{"compound": "gaseous Zn(NEt2)", "system": "name: (diethylamido)zinc", "method": "ωB97X-D3(BJ)", "internuclear separation R(Zn–N) [Å]": 1.864}
{"compound": "interstitial H in amorphous In-Zn-O with an In/Zn atomic ratio of 5/1", "system": "mean across sites", "method": "HSE06 + transition-state theory with r²SCAN prefactors", "remark": "a learned potential made the glass; not checked against measurements; in r2SCAN it would probably ionise first at most sites; a larger cell would probably lower r2SCAN's barrier at some sites", "common logarithm of the jump frequency in s⁻¹ for the lowest-barrier H migration step among metal cations, charge state -1, at 100 °C": 1.8, "common logarithm of the jump frequency in s⁻¹ for the lowest-barrier H migration step among metal cations, charge state -1, at 250 °C": 5.0, "common logarithm of the jump frequency in s⁻¹ for the lowest-barrier H migration step among metal cations, charge state -1, at 400 °C": 6.8}
{"compound": "Cs7O", "space_group": "P-6m2", "system": "cell and coordinates from the r²SCAN meta-GGA", "method": "DFT (PBEsol)", "areal ballistic conductance for transport normal to the (0001) plane [×10¹⁵ S/m²]": 0.113, "areal ballistic conductance for transport normal to the (10-10) plane [×10¹⁵ S/m²]": 0.109, "areal ballistic conductance for transport normal to the (11-20) plane [×10¹⁵ S/m²]": 0.113, "areal ballistic conductance for transport normal to the (10-11) plane [×10¹⁵ S/m²]": 0.121}
{"compound": "tetragonal (P42/nmc) HfO2 co-doped with 6.25 at.% La and 3.12 at.% Mo (cation basis)", "system": "fully relaxed Hf29La2MoO64 supercell, one special quasi-random structure", "method": "r²SCAN+rVV10", "remark": "the tetragonal cell is distorted, and is tetragonal only on average", "ECN(La)": 7.8, "average bond length lav of La [Å]": 2.413, "ECN(Hf)": 6.6, "average bond length lav of Hf [Å]": 2.136, "ECN(Mo)": 4.8, "average bond length lav of Mo [Å]": 1.866}
{"compound": "Pca2₁ HfO2 with Ba on 3.12% and Nb on 6.25% of the cation sites", "system": "no applied stress, random alloy modelled by one Hf29Nb2BaO64 SQS, single-domain, axis convention: 1 the longest axis, 3 parallel to P on the fluorite-referenced branch", "method": "DFT-LDA", "remark": "not checked against measurements", "elastic stiffness C11 [GPa]": 397, "elastic stiffness C22 [GPa]": 395, "elastic stiffness C33 [GPa]": 365, "elastic stiffness C23 [GPa]": 135, "elastic stiffness C13 [GPa]": 124, "elastic stiffness C12 [GPa]": 163}
{"compound": "the gas-phase dissociative electron attachment e⁻ + TaF5(AsH3) → TaF5⁻ + AsH3", "method": "ωB97M-V//ωB97X-D3(BJ)", "remark": "not checked against measurements", "thermochemical threshold at 0 K [eV]": -0.75}
{"compound": "amorphous SiO2 with 4.1 OH/nm²", "system": "H2 adsorbed on a full inhibitor layer of acetic acid (bound by AcOH + OH* → C2H3O2* + H2O; 3.4 per nm²), lateral cell area: 1.45 nm²", "method": "transition-state theory on optB88-vdW//r²SCAN+rVV10", "remark": "r2SCAN+rVV10 missed its lab check on layers' densities and losses; one patch of a glass that a learned potential made; the slab has a lower form", "Arrhenius activation energy for molecular desorption (250 °C) [eV]": 0.06, "log10(k_des/s⁻¹) for molecular desorption at 150 °C": 12.1, "log10(k_des/s⁻¹) for molecular desorption at 250 °C": 12.3, "log10(k_des/s⁻¹) for molecular desorption at 350 °C": 12.3, "log10(k_des/s⁻¹) for molecular desorption at 450 °C": 12.4}
{"compound": "gas-phase reaction MoCl5 + Si(NH2)4 → Mo(NH2)Cl4 + SiCl(NH2)3", "system": "second reactant: a molecular model of an amino group; surface modeled: silicon nitride", "method": "PBE0-D3(BJ)//ωB97X-D3(BJ)", "remark": "not checked against measurements", "reaction enthalpy ΔHr (298 K) [kJ mol⁻¹]": -65.0}
{"compound": "Al adatom on the Al-terminated (111) surface of CsCl-type OsAl", "system": "most stable bulk-truncated termination", "method": "r2SCAN meta-GGA", "remark": "not checked against measurements; this ideal face wouldn't be stable in equilibrium; uses lower magnetic states in which it wasn't relaxed", "Vineyard pre-exponential factor [THz]": 4.0, "magnitude of the imaginary frequency at the transition state [THz]": 2.8}
{"compound": "rupture of the Hf–O linkage of HfF3–OSi(OH)3 (a molecular model of hafnium silicate) on reaction with H3PO4 in water", "system": "with 3 extra explicit water molecules and 1 M etchant, route where the new group first attaches to the metal", "method": "ωB97M-V/SMD//B3LYP-D4", "remark": "this method missed its lab check; includes the metal's uptake of water; the metal may hold too few waters; forms with a further bridge, which can be much lower, were left out", "electronic energy change from the isolated reactants to the product complex [kJ mol⁻¹]": -174.7}
{"compound": "gas-phase dissociative attachment (e + Te(CF3)2 → CF3 + Te(CF3)⁻)", "method": "r²SCAN-D4//ωB97X-D3(BJ)", "remark": "not checked against measurements", "thermochemical threshold at 0 K [eV]": -0.52}
{"compound": "tetragonal (P42/nmc) ZrO2 with Sr on 9.38% of the cation sites and compensating vacancies on 4.69% of the O sites", "system": "stress-free, one quasi-random Zr29Sr3O61 cell", "method": "HSE06 on r²SCAN+rVV10 geometries", "remark": "not checked against measurements; the tetragonal cell is distorted, and is tetragonal only on average; nearer to cubic than to tetragonal", "calculated energy gap (counting any defect levels) [eV]": 5.18}
{"compound": "Pd2Si", "space_group": "P-62m", "system": "Si-site vacancy (V_Si), Wyckoff site with 1 equivalent positions per conventional cell, point symmetry -62m", "method": "r²SCAN + dilute-defect thermodynamics", "remark": "this method missed its lab check on diffusion in compounds; the crystal distorts easily, so it may depend on the cell", "Arrhenius formation energy at 300 °C at exact stoichiometry [eV]": 1.94, "apparent activation energy of defect formation at 300 °C for a 0.2 at.% Pd excess [eV]": 0.90, "apparent activation energy of defect formation at 300 °C for a 0.2 at.% Si excess [eV]": 2.56}
{"compound": "amorphous 3:1:2 indium-gallium-zinc oxide", "system": "O atom (bonded to 3 In and 1 Zn; 3.92 Å from the defect) at interstitial H (charge +1; as a hydroxyl; nearest metals Zn at 2.4 Å, In at 2.5 Å, In at 2.7 Å, Ga at 3.0 Å and In at 3.0 Å)", "method": "LAK on r²SCAN geometries", "remark": "such values missed their lab check; a learned potential made the glass", "C_Q (e²qQ/h) of ¹⁷O [MHz]": -2.40}
{"compound": "gas-phase dissociation AlH2(NEtMe) → AlH2 + NEtMe", "method": "ωB97M-V//ωB97X-D3(BJ)", "remark": "not checked against measurements", "dissociation energy at 0 K [eV]": 4.08}
{"compound": "amorphous 3:1:1 indium-gallium-zinc oxide", "system": "In atom (bonded to 6 O; 2.71 Å from the defect) at interstitial H (charge +1; as a hydroxyl; nearest metals In at 2.6 Å, In at 2.7 Å, In at 2.8 Å, Ga at 2.8 Å and In at 3.0 Å)", "method": "r2SCAN meta-GGA", "remark": "such values missed their lab check, which had only other elements; a learned potential made the glass", "¹¹⁵In NQCC (C_Q) [MHz]": -84, "EFG asymmetry parameter η": 0.62}
{"compound": "amorphous Si3N4 slab bearing 4.3 NH2 and 4.3 NH per square nanometer of surface", "system": "etch step (*N)3Si(NH2) + H2O(g) → (*N)3Si(OH) + NH3(g) (H2O replacing NH2), at the silicon atom originally bound to nitrogen at 1.73, 1.73, 1.79 and 1.79 Å, with the 1.73 Å bond being cleaved, 1.16 nm² slab model", "method": "r²SCAN+rVV10", "remark": "not checked against measurements; one patch of a glass that a learned potential made; one site of one small amorphous model; the surface is metastable, as it has a lower form", "E_ads of the reactant (negative if bound) [eV]": -0.77}
{"compound": "Al3Ru2", "space_group": "I4/mmm", "system": "Ru-site vacancy (V_Ru)", "method": "r²SCAN + dilute-defect thermodynamics with r²SCAN vibrations", "remark": "this method missed its lab check on diffusion in compounds; uses lower magnetic states in which it wasn't relaxed", "log10 of the equilibrium defect site fraction (per lattice site) at 400 °C, on-stoichiometry": -15.3, "log10 of the equilibrium defect concentration per lattice site at 400 °C with 0.2 at.% excess Al": -8.4, "log10 of the equilibrium defect concentration per lattice site at 400 °C with 0.2 at.% excess Ru": -22.3}
{"compound": "NH2/GaN(10-10) adsorption system with a bare substrate", "system": "undissociated, 1.01 molecules/nm²", "method": "RPBE-D3//r²SCAN+rVV10", "remark": "not checked against measurements", "adsorption energy, defined as E(adsorbate/surface) − E(surface) − E(free adsorbate) [eV]": -1.98}
{"compound": "amorphous TiO2 with 4.1 OH/nm²", "system": "Mo(CO)6 adsorbed, lateral cell area: 1.46 nm²", "method": "r²SCAN+rVV10", "remark": "one patch of a glass that a learned potential made", "Δμ per cell on adsorption (positive for positive end outward) [e Å]": 0.09, "ΔE_ZPE of adsorption [eV]": 0.02, "harmonic adsorption entropy at 250 °C and 1 bar [J/(mol K)]": -171}
{"compound": "gaseous MoF5(SH)⁻", "system": "doublet, anion of: pentafluoro(sulfanyl)molybdenum", "method": "ωB97X-D3(BJ)", "center-to-ligand d_min(Mo–F) [Å]": 1.852, "longest center-to-ligand Mo–F distance [Å]": 1.922, "internuclear separation R(Mo–S) [Å]": 2.373, "smallest F–Mo–F bond angle [deg]": 87, "largest ∠F–Mo–F [deg]": 178, "narrowest F–Mo–S angle [deg]": 88}
{"compound": "gaseous SiF3(NH3)", "system": "name: amminetrifluorosilicon", "method": "ωB97X-D3(BJ)", "Si partial atomic charge (Hirshfeld) [e]": 0.39, "minimum Hirshfeld charge on a single F atom [e]": -0.23, "highest Hirshfeld charge on any F atom [e]": -0.22, "sum of Hirshfeld atomic charges over the NH3 ligand [e]": 0.29, "Hirshfeld spin on Si": 0.69, "lowest Hirshfeld atomic spin density among the F atoms": 0.03}
{"compound": "β-Ga2O3 (C2/m) with substitutional S_O at a concentration of 1.6×10²¹ cm⁻³ (2.78% of O sites)", "system": "periodic array of neutral dopants, site beside 3 Ga (1 of them tetrahedral), at the undoped r2SCAN lattice, no spin-orbit coupling", "method": "TASK on r²SCAN geometries", "remark": "not checked against measurements; the valence band edge is ill-defined", "calculated in-gap impurity band centroid above the valence band edge [eV]": 0.38, "calculated offset from the valence band maximum to the bottom of the in-gap dopant band [eV]": 0.19, "calculated highest energy of the in-gap dopant band relative to the VB edge [eV]": 0.52, "fractional occupation of the impurity band in the band gap [%]": 100, "degree of localisation on S of the impurity band in the gap [%]": 32, "degree of localisation of the in-gap impurity band on the atoms neighbouring S [%]": 7}
{"compound": "amorphous phase of InGaZnO4 (270 K/ps quench)", "system": "Zn atom (bonded to 5 O; 3.07 Å from the defect) at an O vacancy holding one H (charge -1; as H on metal; the missing O was bonded to 2 In, 1 Ga and 1 Zn; nearest metals Zn at 1.8 Å, In at 1.8 Å, Ga at 1.9 Å, In at 2.7 Å and Ga at 3.3 Å)", "method": "LAK on r²SCAN geometries", "remark": "such values missed their lab check; a learned potential made the glass; it may ionize in a larger cell; metals trap two of the electrons, and in HSE06 such forms are almost never as stable as charge +1; includes a lasting rearrangement of the glass", "C_Q(⁶⁷Zn) [MHz]": 11.2}